HSE06 on r²SCAN geometries gives an H atom (neighbours Zn at 1.76 Å (which has 3 O), Ga at 1.80 Å (3 O); nearest O at 2.64 and 2.67 Å) at an O vacancy holding one H (charge 0; as H on metal; the missing O was bonded to 2 Ga and 1 Zn; nearest metals Ga at 1.8 Å, Zn at 2.0 Å, Ga at 2.4 Å, Ga at 2.6 Å and Zn at 3.2 Å) in non-crystalline Ga-Zn oxide of metal composition Ga:Zn = 2:1 (remark: not checked against measurements; a learned potential made the glass; it may ionize in a larger cell; this form is never the stable one in HSE06) a ¹H Fermi contact hyperfine coupling of 93 MHz, a ¹H hyperfine interaction along the principal axis of weakest coupling of 88.0 MHz, a second-strongest principal hyperfine coupling to the hydrogen-1 nucleus of 88.0 MHz and an A_max(¹H) (hyperfine principal value of largest magnitude) of 105 MHz.
r²SCAN ΔSCF on r²SCAN+rVV10 geometries predicts that an O atom (in HOZn; bonded to H and Zn; accepting an H bond from O) of the adsorbed product of the step O-ZnEt* + H2O → O-Zn(OH)* + C2H6 (earlier: ZnEt2 binds at O-H and loses Et as C2H6) on hydroxylated rutile SnO2(110) with 4.7 terminal and 4.7 bridging OH per nm² (θ = 0.78 nm⁻²) (remark: not checked against measurements; the product may have lower forms) has an O 1s CLS relative to O coordinated to 2 H in an isolated H2O molecule of -3.62 eV, an initial-state contribution to the O 1s core-level shift relative to O bonded to 2 H in gas-phase H2O of -0.74 eV and a final-state term of ΔBE(O 1s) vs. gas-phase H2O (reference O bonded to 2 H) of -2.88 eV.
LAK on r²SCAN geometries predicts that H-doped anatase TiO2 (I41/amd) with 1.56% of the O sites substituted (9.1×10²⁰ cm⁻³) (neutral dopants in a periodic supercell, undoped r2SCAN lattice parameters, without SOC) (remark: the same calculation in HSE06 missed its lab check) has a calculated Δ(EC − EV) of the pristine host with the same density n of jellium-compensated electrons of 0.041 eV, a conductivity effective mass of the undoped host with an equal electron concentration in jellium of 0.906 m0 and an unscreened ħω_p (undoped host, same electron count, jellium background) of 1.18 eV.
rev-vdW-DF2 gives H diffusion into the Co/Si-terminated CoSi2(110) surface (H_ads → H_sub for the weakest-bound of 8 adatoms per cell (9.9 atoms nm⁻²), minimum-energy sites, subsurface site taken within the first 2.15 Å, coadsorbates staying on the surface) (remark: not checked against measurements; metastable, as a structure with another adatom moved lies lower; rough, as the saddle is mainly a motion of other atoms; the saddle leads to a state with another adatom moved) a zero-point energy (ZPE) contribution to the activation barrier of -0.04 eV and a rate prefactor ν at 300 °C of 1.1e+13 s⁻¹.
DFT (PBEsol) predicts that P diffusion along the coincidence interface of Ru(0001) with Si-terminated 3C-SiC(111) (matched at 4:3 surface cells, rotated by 30°, SiC strained by 1.4% and 1.4%) (remark: the same calculation in r2SCAN missed its lab check; an idealized interface) has an Em(P_Ru–V_Ru) along [2-1-10] of 1.15 eV, an Em(P_Ru–V_Ru) along [01-10] of 1.15 eV, an Em(P_i) along [2-1-10], interstitial or interstitialcy of 0.93 eV and an Em(P_i) along [01-10], interstitial or interstitialcy of 0.93 eV.
r²SCAN+rVV10 gives (La, N) co-substituted perovskite BaTiO3 (1 La on Ba sites and 1 N on O sites per 8 formula units) (minimum-energy configuration among those sampled, fully optimized, Cm symmetry, a ≤ b ≤ c in pseudocubic notation) (remark: not checked against measurements; the cell is polar, so this may be a frozen ferroelectric's response; includes local shifts around the defects) an ionic contribution to the polarization based on formal charges of 22.2 μC/cm2.
ωB97M-V/SMD//B3LYP-D4 with no outer waters predicts that the substitution step from [TeO(OH)2(H2O)] + C2H5NO2 to [TeO(C2H5NO2)(OH)2] + H2O in water (ligand, in any protonation state: glycinate) (remark: not checked against measurements, and ωB97M-V/SMD's mean absolute error on binding constants is 9.3 log units) has a log10(Keq) at T = 25 °C of 2.1 and a standard Gibbs free energy of reaction at 25 °C of -12.1 kJ/mol.
rev-vdW-DF2 predicts that AlH(CH3)2* → Al(CH3)2* + H* on Al3Sc(111) (Al/Sc-terminated) with 2.5 nm⁻² of preadsorbed N,N'-dimethylacetamidinate (2.03 nm² cell, Me-amd: N,N'-dimethylacetamidinate) (remark: this method missed its lab check on clean surfaces' barriers) has a reaction barrier measured from the adsorbed reactant of 0.06 eV, a reverse activation barrier from the separately adsorbed products of 0.32 eV and a saddle-point energy with respect to the gaseous reactant of -1.57 eV.
rev-vdW-DF2 predicts that CH3CHCHC adsorbed on tetragonal MoSi2(110) with mixed Mo/Si termination has a minimum adsorbate–surface C–Si distance of 1.88 Å, a minimum adsorbate–surface C–Mo distance of 2.30 Å, a maximum C-C bond length within the adsorbate of 1.50 Å and a d_C–H of the adsorbed species of 1.10 Å.
transition-state theory on r²SCAN+rVV10 predicts that the reaction W-O + HCl → W-Cl + H-O of one molecule with one W-O bond in amorphous-phase WO3 (at one 1.7 Å bond picked for a low transition state, with the attacked W bonded to 5 O, and the leaving O to 1 W) (remark: not checked against measurements; a learned potential made the glass; other bonds change too; its cells are open ones, with large voids; may be several orders of magnitude too high; the search is unsure in glasses with a metal; rough, as the saddle's unstable mode wasn't resolved; the attacked bond doesn't fully break; no tunnelling or back reaction) has a log10 of the first-order rate constant in s⁻¹ at 25 °C for a molecule adjacent to the bond of 9.1 and a log10 of the number of reactions per bond per second at 25 °C when equilibrated with the gas at 1 bar of 8.5.
r²SCAN+rVV10 predicts that the band of the Si-O stretch of O bonded to Hf and Si (mixed with the Hf-O stretch of O bonded to Hf and Si; one mode per cell) at the reacting site after the step O-Hf(C5H5)(NMe2)2* → O-HfH(C5H5)(NMe2)* + MeN=CH2 (earlier: HfCp(NMe2)3 binds at O-H and loses NMe2 as HNMe2) on OH-terminated α-cristobalite SiO2(101) with 4.9 single Si-OH groups per nm² (cell area 1.6 nm²) (remark: such values missed their lab check in r2SCAN+rVV10; the product may have lower forms) has a harmonic frequency of 1050 cm^-1 and a harmonic vibrational frequency upon H-to-D isotopic substitution of 1046 cm^-1.
LAK on r²SCAN geometries gives a Zn atom (bonded to 5 O; 3.75 Å from the defect) at an O vacancy (charge 0; the missing O was bonded to 1 In, 1 Ga and 2 Zn; nearest metals Ga at 1.7 Å, Zn at 2.0 Å, In at 2.4 Å, Zn at 2.5 Å and Ga at 3.2 Å) in amorphous mixed oxide of indium, gallium and zinc in the atomic proportions 3:2:1 (remark: such values missed their lab check; a learned potential made the glass) an electric quadrupole interaction constant C_Q(⁶⁷Zn) of -7.8 MHz.